DFT results

crystal & system & method & remark & result \\
\hline
clean GaAs(110) & surface Ga atom (bonded to 2 As, and to O of the adsorbate; 0.5 Å below the adsorbate-free surface's top heavy atom) beside reacted H2O2 (split into H2O (on Ga) and O (on As and Ga)), coverage = 0.74/nm2 & r2SCAN on r2SCAN+rVV10 geometries & other products may be lower & Bader charge of Ga (ground state) 0.99 e; Bader charge of Ga (with the core hole, counting its charge) 0.99 e \\
α-cristobalite SiO$_{2}$(101) slab terminated by 4.9 single Si–OH groups per nm² of surface & etch step (*O)SiF2(CH3) + HF(g) + NH3(g) → *OH + NH3(g) + SiF3(CH3)(g) (HF breaking the last Si-O back bond, with NH3 as the proton's relay), 1.63 nm² surface cell & HSE06-D3(BJ)//r2SCAN+rVV10 with a ωB97M-V cluster correction & r2SCAN+rVV10 missed its lab check on barriers; a barrierless path may exist; a higher saddle may lie on the way; a proton is already shared or passed in the adsorbed state; the saddle covers only a later part of the step & activation barrier (from the adsorbed state) 0.75 eV; overall barrier (largest rise from any state to a later one, desorption included) 1.68 eV \\
niobium impurity at the CSL Σ3 (112)[1$\bar{1}$0] symmetric tilt boundary in face-centred cubic rhodium & A = 0.71 nm² per solute & RPBE & the same calculation in r2SCAN missed its lab check & segregation energy from a substitutional site in bulk Rh (negative if bound) (most stable site) 0.08 eV \\
SiH3 adsorbed on Ru/Si-terminated CsCl-type RuSi(110) precovered with 8.2 CH3 per nm² & surface cell area 0.97 nm² & rev-vdW-DF2 & this method missed its lab check on clean surfaces; the surface itself rearranges; the layer rearranges into a higher form than its reference, and a lower one may exist & formation energy (against SiH4(g) and H2(g)) -0.33 eV; change in adsorption energy from the clean surface (positive if weaker) 1.00 eV \\